Computed values

PBEsol predicts that In₄Al₂B₂Sb₇As in Imm2 has a formation enthalpy of 0.20 eV atom⁻¹.
PET-OMAD-S (machine-learned potential) predicts that Ru₂IrSi₃ in P4/mmm has an incompressibility of 257 GPa.
HSE06 gives a (010)-oriented surface of MnFeB₂ in Amm2 (8.7 Å slab) a theoretical E_gap of 0.00 eV.
WC predicts that a (001) film of Sc₄TiSb₅ (film thickness ~14 Å, {100}-oriented with respect to the parent cubic axes, La in place of the outermost Sc) has a theoretical E_gap of 0.00 eV.
HSE06 predicts that Co₈LiZn₃Ge₄ in I4/mmm has a theoretical E_gap of 0.00 eV.
HSE06 gives a (112̄0)-oriented surface of Mg₂Cd₃SSe₄ in R3m (6.3 Å slab) a theoretical E_g (direct) of 2.821 eV.
HSE06 gives a neutral C monovacancy in CaLa₂CBi in P4/mmm (30-atom host supercell, chemical potentials taken from the elemental phases) (remark: doubtful: it includes the strain energy of another functional's geometry) a formation enthalpy of 0.79 eV.
PBEsol predicts that BaSrTl₂I₆ in R3 has a shear modulus (VRH average) of 2.85 GPa, a polycrystalline Young's modulus (Hill) of 8.05 GPa, a C11 of 20.86 GPa, a C12 of 15.98 GPa, a C13 of 13.14 GPa and a C33 of 14.81 GPa.
PBEsol predicts that a neutral Ta-on-Fe antisite defect in Ta₄FeCo in I422 (24-atom host supercell, chemical potentials taken from the elemental phases) has a formation enthalpy of 2.50 eV.
DD-r²SCANH predicts that B substituting for Ge in Bi2Ge3O9 in P63/m (1 in 6) (remark: doubtful) has a theoretical largest energy gap near the Fermi level of 3.576 eV.
HSE06 predicts that a neutral Zn-on-Pd antisite defect (next to 4 Mo and 8 Pd) in MoPd₆Zn in P4/mmm (32-atom host supercell, chemical potentials taken from the elemental phases) (remark: doubtful: it includes the strain energy of another functional's geometry) has a formation enthalpy of -0.15 eV.
HSE06 predicts that FeCuO in P4/nmm (remark: not the ground state; doubtful: it includes the strain energy of another functional's geometry) has a formation enthalpy of -0.62 eV atom⁻¹.
PBEsol gives S at the B position in ZrFe₃B₂ in P6/mmm (substitution level 1/12) a substitution energy E_sub of -0.25 eV.
PBEsol gives Ba substituting for Sc in rock-salt ScS in Fm-3m (1 in 16) a near-Fermi-level density of states (DOS, window half-width ≈ 0.4 eV) of 0.532 states/eV per atom.
As measured, undoped BiNbO4 (phase not stated) has a band gap of 3.5 eV. B3LYP predicts that a neutral Nb-on-Bi antisite defect in bismuth niobate in I4₁/a (24-atom supercell) has a theoretical largest energy gap near the Fermi level of 2.033 eV, a theoretical electronic gap between occupied and empty levels of 1.605 eV, a total spin moment per cell of 2 Bohr magnetons and a maximum site-projected spin moment of 1.469 Bohr magnetons.
r²SCAN+D3(BJ) gives Mg₈Ag₂In in Imm2 a V/N of 20.6 Å^3/atom.
HSE06 predicts that a (100)-oriented surface of CdHg₂ZnS₄ in I4̄2m (14.3 Å slab) has a theoretical E_g (direct) of 1.649 eV.
HSE06 gives Ti at the W position in tungsten diboride in R3̄m (7.14% Ti-doped) a near-Fermi-level density of states (DOS, window half-width ≈ 0.4 eV) of 0.236 states/eV per atom.
HSE06 predicts that a neutral Al vacancy (site 1 of 2) in ScAl4N5 in I-4m2 (50-atom cell, from the pure elements) has a formation enthalpy of 9.46 eV.
MVS gives N at the O position (next to 4 Gd) in Gd₆MoO₁₂ in R3̄ (8.33% N-doped) (remark: doubtful) a total spin moment per cell of 41 Bohr magnetons and a maximum site-projected spin moment of 6.744 Bohr magnetons.
PBEsol+D3(BJ) predicts that a (001)-oriented surface of cadmium metagermanate in C2/c (10.5 Å slab) has an ionization potential of 6.57 eV.
PBEsol gives PdAgZnIn in F4̄3m a V/N of 16.3 Å^3/atom.
bond-order (force field) predicts that ordered Zn₀.₃₇₅Cd₀.₆₂₅Te in P1 (remark: doubtful: it relaxed to a cell whose proportions differ from the given one's by over 8%) has a shear modulus (VRH average) of 6.48 GPa, a polycrystalline Young's modulus (Hill) of 18.01 GPa, a maximum phonon frequency at Γ (simulation cell) of 248.9 cm^-1, a ΔH_mix relative to ZnTe (I4/m) and CdTe (I4/m) of 26.66 meV per atom, a ν_H of 0.390 and a polycrystalline P-wave velocity of 2.751 km/s.
r²SCAN+D3(BJ) predicts that a neutral In monovacancy (site 2 of 4) in In₄Ga₄Se₇Te in P1 (32-atom host supercell, chemical potentials taken from the elemental phases) has a formation enthalpy of 3.09 eV.
HSE06 predicts that a (110) film of CaYS₂ (slab thickness ca. 11 Å, Miller indices {100} referred to the underlying cubic lattice) (remark: doubtful) has a vacuum work function of 1.87 eV.
r2SCAN predicts that Ag₂GeS₂Te in Imm2 has a formation enthalpy of -0.24 eV atom⁻¹.
HSE06 gives a (010)-oriented surface of CaHOAt in C2/m (10.4 Å slab) an ionization potential of 6.10 eV.
TM predicts that a (10-10) film of Zr3C2N (about 8 Å thick ({211} on the underlying cubic axes), with B for the outermost C) has a near-Fermi-level density of states (DOS, window half-width ≈ 0.2 eV) of 0.542 states/eV per atom.
r²SCAN+D3(BJ) predicts that Lu at the W position in 2H-tungsten diselenide in P6₃/mmc (substitution level 1/8) (remark: doubtful: the moment doesn't fit the electron count, so bands are partly filled on this k-mesh) has a total spin moment per cell of 2.805 Bohr magnetons and a maximum site-projected spin moment of 0.511 Bohr magnetons.
mBEEF gives a neutral vanadium-on-Li antisite defect (next to 4 Li, 4 N and 2 V) in alpha-lithium nitridovanadate (48-atom host supercell, chemical potentials taken from the elemental phases) (remark: doubtful: it includes the strain energy of another functional's geometry) a formation enthalpy of 2.06 eV.
HSE06 predicts that a (10-10) film of FeCo₄Pt (around 10 Å in thickness) has a magnetization M of 1.91 μB per atom.
r²SCAN+D3(BJ) predicts that a (112̄0)-oriented surface of lithium niobite in R3m (5.8 Å slab) has an ionization potential of 3.01 eV.